Computed values

Within DFT-r2SCAN, an Ir atom occupying a Ti lattice site in tetragonal SrTiO3 (net spin 3 μB at charge +2 and 2 μB at charge +1) (remark: depends on the cell's size; may include a distortion of the host itself; such energies were too low in their lab check) is found to have a vertical photoluminescence energy for electron capture at charge +2 of 0.68 eV, a vertical excitation energy from the defect level to the CBM, initial charge state +1 of 2.17 eV, a vertical emission energy for radiative hole capture at charge state +1 of 0.13 eV and an optical ionization energy (vertical) for hole detrapping from charge +2 of 1.62 eV.

(CH3)2NNH2* on Pt(111) was studied in rev-vdW-DF2 (remark: this method missed its lab check on binding energies), where its adsorption Gibbs free energy ΔG_ads(T, p) at T = 200 °C and p = 10 Pa, harmonic approximation equals -0.42 eV, its adsorption Gibbs free energy ΔG_ads(T, p) at T = 300 °C and p = 10 Pa, harmonic approximation equals -0.16 eV and its adsorption Gibbs free energy ΔG_ads(T, p) at T = 400 °C and p = 10 Pa, harmonic approximation equals 0.10 eV.

Within DFT-PBEsol, the band of the symmetric C-H stretch of CH3 bonded to Al (one mode per cell) at the reacting site before the step AlMe2* → AlMe* + Me* (earlier: AlMe3 monomer dissociates at its bond to Me) on adsorbate-free Ru(0001) (1.0 nm² cell) (remark: such values missed their lab check in r2SCAN+rVV10; one Me had left the Al atom beforehand, which the equation doesn't show; other bonds also changed, which the equation doesn't show) is found to have a band position (harmonic approximation) of 2945 cm⁻¹.

Within PBEsol on rescaled r²SCAN geometries, a free-standing 1.49 nm thick (11-20) film of Al3Ir (space group P63/mmc) (7 atomic layers, 300 K, current along [0001]) (remark: not checked against measurements) is found to have a width-normalized ballistic conductance of 4.23 G₀/nm, a conductance per unit cross-section in the ballistic limit of 0.219 ×10¹⁵ S/m², a specific ballistic conductance (G/A) divided by its bulk value of 0.559 and a conductivity relative to bulk at the same constant relaxation time of 0.491.

Within optB88-vdW//rev-vdW-DF2, an adlayer of N(CH3)2 on Al-terminated D023-ZrAl3(110) (1.47 nm² cell) (remark: not checked against measurements) is found to have an average formation energy ΔE_form per adsorbed species at 0.7 adsorbates/nm², with gaseous CH4, NH3 and H2 as references of 0.18 eV, an average formation energy ΔE_form per adsorbed species at 1.4 adsorbates/nm², with gaseous CH4, NH3 and H2 as references of 0.19 eV, an average formation energy ΔE_form per adsorbed species at 2.0 adsorbates/nm², with gaseous CH4, NH3 and H2 as references of 0.18 eV, an average formation energy ΔE_form per adsorbed species at 2.7 adsorbates/nm², with gaseous CH4, NH3 and H2 as references of 0.41 eV, an average formation energy ΔE_form per adsorbed species at 3.4 adsorbates/nm², with gaseous CH4, NH3 and H2 as references of 0.54 eV and an average formation energy ΔE_form per adsorbed species at 4.1 adsorbates/nm², with gaseous CH4, NH3 and H2 as references of 0.62 eV.

the elementary step SiHCl3* → SiHCl2* + Cl* on CoSi(100) (Co/Si termination, CH2CHCH2 precoverage 3.4 nm⁻²) (1.17 nm² cell) was studied in r²SCAN+rVV10//rev-vdW-DF2 (remark: the same calculation in rev-vdW-DF2 missed its lab check on clean surfaces' barriers; the barrier may be too high, as the path starts above the reactants' lowest state; the layer rearranges into a higher form than its reference, and a lower one may exist; the barrier may be too low, as DFT didn't follow the whole path; the slab's lower magnetic state isn't used), where its transition-state level on the energy profile, with the gas-phase reactant as zero equals -0.36 eV and its change in apparent activation energy relative to the clean surface, both measured from the gas phase equals 0.91 eV.

A surface Ga atom (bonded to 3 O, and to O of the adsorbate; 0.4 Å below the adsorbate-free surface's top heavy atom) beside intact adsorbed acetic acid on clean β-Ga2O3(010) surface (coverage 0.73 per nm²) was studied in HSE06 ΔSCF on r²SCAN+rVV10 geometries (remark: its lab check passed, but had no case like this; the surface is metastable, as it has a lower form; at best metastable, as a reacted form is lower; a bond of the surface opens), where its ΔBE(Ga 2p3/2) vs. the substrate peak equals 0.23 eV.

Within PBEsol on r²SCAN+rVV10 geometries, perovskite BaZrO3 with 1 Ca for Zr and 1 O vacancy in 8 formula units (lowest arrangement found, stress-free, space group Pm, pseudocubic axes a ≤ b ≤ c) (remark: not checked against measurements) is found to have a mean Z*_aa(Ca) of 2.16 e, an average Born effective charge of Ca along the b axis of 3.04 e, a site-averaged BEC of Ca along c of 3.05 e, a mean Z*_aa(O) of -2.77 e, an average Born effective charge of O along the b axis of -2.82 e and a site-averaged BEC of O along c of -2.84 e.